Computed values

Task: estimate the LDA result for the (100) face of Mg$_{2}$AgGaS$_{4}$ (I$\bar{4}$2m, #121) (8.5 Å film).
Answer: valence band maximum below the vacuum level 6.20 eV

Task: estimate the TASK result for a neutral Se-on-Br antisite in a sheet of PtSe2Br2 (20-atom cell) (remark: doubtful).
Answer: valence band maximum below the vacuum level 6.10 eV